{"compound": "WMo₃Se₈ (tungsten molybdenum selenide)", "space_group": "P6̄m2, hexagonal", "method": "r²SCAN+rVV10", "formation energy [eV/atom]": -0.72}
{"compound": "Sr₃IrN₃ (strontium iridium nitride)", "space_group": "P6₃/m, hexagonal", "method": "DFT-r2SCAN", "formation energy [eV/atom]": -0.66}